Crystal; Symmetry; System; Method; Remark; Phonon-scattering resonance frequency f_res [THz]
cubic diamond (carbon); -; Pd at a substitutional site (Pd_{C}), q = -1, 3 unpaired spins; PBEsol (partly with r2SCAN force constants) + T-matrix; "not checked against measurements; leaves out scattering by the defect's spin or reorientation; from a small supercell, whose images affect the defect strongly"; 5.6
4H-silicon carbide; -; Ge substitutional on Si (Ge_{Si}), 4H phase, neutral defect on the Si h site; HSE06 (partly with r2SCAN force constants) + T-matrix; not checked against measurements; 6.2
boron nitride; F-43m; Zr substitutional on B (Zr_{B}), defect charge of +1; HSE06 (partly with r2SCAN force constants) + T-matrix; "not checked against measurements; the defect's scattering is probably a little low; a weak resonance can come from the cell's size; from a small supercell, whose images affect the defect strongly"; 4.4
MgO; Fm-3m; Cd on Mg's site, neutral; HSE06 (partly with r2SCAN force constants) + T-matrix; not checked against measurements; 4.2
diamond-cubic germanium; -; In at a substitutional site (In_{Ge}), defect charge of -1; r2SCAN + T-matrix; not checked against measurements; 1.8
zinc blende boron phosphide; F-43m; As substitutional on P (As_{P}), neutral charge state; r2SCAN + T-matrix; not checked against measurements; 5.8
w-aluminum nitride; -; Sc substitutional on Al (Sc_{Al}), neutral charge state; PBEsol (partly with r2SCAN force constants) + T-matrix; not checked against measurements; 5.0
c-boron arsenide; -; F substitutional on As (F_{As}), neutral charge state, relaxed off-site F configuration; HSE06 (partly with r2SCAN force constants) + T-matrix; "not checked against measurements; from a small supercell, whose images affect the defect strongly"; 3.2
β-Ga2O3; C2/m; interstitial Fe, charge +1, 3 unpaired electrons; PBEsol (partly with r2SCAN force constants) + T-matrix; "not checked against measurements; the defect's scattering is probably a little low; a weak resonance can come from the cell's size; leaves out scattering by the defect's spin or reorientation; rough, as an atom is too loosely held to be harmonic"; 1.1
ZnInGaO4; R3m; Y on In's site, ordered model, neutral; HSE06 (partly with r2SCAN force constants) + T-matrix; "not checked against measurements; the real, disordered material conducts heat much less well"; 2.5
diamond cubic silicon; -; B at a substitutional site (B_{Si}), defect charge of -1; r2SCAN + T-matrix; not checked against measurements; 7.1
zinc-blende GaAs; F-43m; interstitial Ni, neutral; r2SCAN + T-matrix; not checked against measurements; 3.5
α-alumina; -; In substitutional on Al (In_{Al}), neutral charge state; r2SCAN + T-matrix; not checked against measurements; 4.1